Computed values

- Au8Mg2Y (C2/m, no. 12): r2SCAN meta-GGA calculated electronic band gap E_g with SOC included 0.00 eV
- OsScCaO6 (P-31c, no. 163): r2SCAN meta-GGA calculated electronic band gap E_g with SOC included 0.00 eV
- In3Sb (Pmmm, no. 47): HSE06 hybrid DFT calculated electronic band gap E_g with SOC included 0.00 eV
- SnAu6CuBa2 (C2/m, no. 12): r2SCAN meta-GGA calculated electronic band gap E_g with SOC included 0.00 eV
- CaY2Sn9 (P4/mmm): r2SCAN meta-GGA calculated electronic band gap E_g with SOC included 0.00 eV
- Ru2USi2 (I4/mmm, no. 139): r2SCAN meta-GGA calculated electronic band gap E_g with SOC included 0.00 eV; vs measured: band gap 0 eV (a metal, no gap)
- IrSnAuSe3 (Cmcm, no. 63): HSE06 hybrid DFT calculated electronic band gap E_g with SOC included 0.00 eV
- FeMnTaZr (F-43m, no. 216): r2SCAN meta-GGA calculated electronic band gap E_g with SOC included 0.00 eV
- BiSnAg (R-3m, no. 166): HSE06 hybrid DFT calculated electronic band gap E_g with SOC included 0.00 eV
- PtPdRh2 (P4mm, no. 99): r2SCAN meta-GGA calculated electronic band gap E_g with SOC included 0.00 eV
- RuSb4 (C2/c, no. 15): r²SCAN+rVV10 calculated electronic band gap E_g with SOC included 0.00 eV
- Sr2Au2AsP (P-6m2): HSE06 hybrid DFT calculated electronic band gap E_g with SOC included 0.00 eV